DFT results

At the r2SCAN+rVV10 level, a free-standing (0001) film of 7 cation layers cut from wurtzite (P63mc) GaN (2×2 cell, with 3 × (OH⁻ added on the positive face and H⁺ added on the negative face) per 35 Å² cell) (remark: not checked against measurements) shows a mean cation–O bond length for 3-coordinate O on the positively polarized surface of 1.99 Å, an average Bader charge of 3-fold coordinated O on the positive polar surface of -1.30 e, a mean cation–O bond length for 4-coordinate O on the positively polarized surface of 2.06 Å and an average Bader charge of 4-fold coordinated O on the positive polar surface of -1.32 e.

At the r2SCAN+rVV10 level, a free-standing α-PbO2-type (Pbcn) GeO2(100) slab with 6 cation layers (indexed on a 4.3 × 5.3 × 4.8 Å cell, with 3 H2O taken up on each face per 25 Å² cell) (remark: not checked against measurements; some molecules are loosely bound and turn easily; sensitive to the arrangement of H) shows an average bond length d_avg of O coordinated to 3 metal atoms at the surface with higher E_vac of 1.90 Å, a mean Bader charge q_B of oxygen with 3 cation neighbours at the face where the vacuum level is higher of -1.30 e, a mean bond length of OH with 1 nearest-neighbour cation at the face of higher vacuum energy of 1.81 Å, a mean Bader charge on OH coordinated to 1 cation on the higher-vacuum-level side of -0.65 e, an average bond length of OH bonded to 2 cations on the surface with the higher vacuum level of 1.90 Å and an avg. Bader charge of 2-fold cation-coordinated OH on the slab face with higher E_vac of -0.63 e.